DFT results

## RbTlO(31-1) (space group C2/m)
r²SCAN+rVV10 results
semilocal ionisation energy: 3.37 eV
semilocal electron affinity: 1.83 eV

## tetragonal yttrium pyrogermanate(100)
r²SCAN results
semilocal ionisation energy: 7.94 eV
semilocal electron affinity: 3.24 eV

## ZnHfN2(010) (space group Pna2_1)
r²SCAN+rVV10 results
semilocal ionisation energy: 4.47 eV
semilocal electron affinity: 1.58 eV

## HgCd2SeS2(100) (space group Imm2), against: water
r²SCAN+rVV10 results
semilocal ionisation energy: 6.01 eV
semilocal electron affinity: 5.36 eV

## Zn2SnSiP4 (space group I-4), (110) surface, atoms: as cut, against: water
r²SCAN+rVV10 results
semilocal ionisation energy: 5.38 eV
semilocal electron affinity: 3.95 eV
margin for making hydrogen at pH 7 without a hybrid: 0.07 eV
margin for making oxygen at pH 7 without a hybrid: 0.13 eV
limiting margin for splitting neutral water without a hybrid: 0.07 eV

## CaLa2WO7 (space group P21/c), (100) surface
r²SCAN+rVV10 results
semilocal ionisation energy: 4.56 eV
semilocal electron affinity: 1.09 eV

## aluminum tetraoxycarbide(100) (space group Cmc2_1)
r²SCAN+rVV10 results
semilocal ionisation energy: 6.74 eV
semilocal electron affinity: 2.48 eV

## Zn2GeTe4(100) (space group I-42m)
r²SCAN+rVV10 results
semilocal ionisation energy: 5.49 eV
semilocal electron affinity: 4.85 eV

## BaSiN2(001) (space group Cmce)
r²SCAN results
semilocal ionisation energy: 3.50 eV
semilocal electron affinity: 0.08 eV

## Zn3BeS4(110) (space group I-42m)
r²SCAN+rVV10 results
semilocal ionisation energy: 6.43 eV
semilocal electron affinity: 3.05 eV

## Ba2Ta2O7 (space group Cmcm), (010) surface, atoms: as cut
r²SCAN+rVV10 results
semilocal ionisation energy: 5.83 eV
semilocal electron affinity: 2.44 eV

## InGaAl2O6(100) (space group C2/m)
r²SCAN+rVV10 results
semilocal ionisation energy: 6.93 eV
semilocal electron affinity: 3.73 eV

## barium selenate(001) (space group I4_1/a)
r²SCAN results
semilocal ionisation energy: 7.28 eV
semilocal electron affinity: 2.58 eV

## ZnMn3O7·3H2O(0001) (space group R-3), atoms: as cut
r²SCAN+U+rVV10 results
semilocal ionisation energy: 3.17 eV
semilocal electron affinity: 0.86 eV

## SbSe2 (space group C2/m), (001) surface
r²SCAN+rVV10 results
semilocal ionisation energy: 4.92 eV
semilocal electron affinity: 4.04 eV

## SiTeS(100) (space group P2_1/c)
r²SCAN+rVV10 results
semilocal ionisation energy: 5.75 eV
semilocal electron affinity: 3.60 eV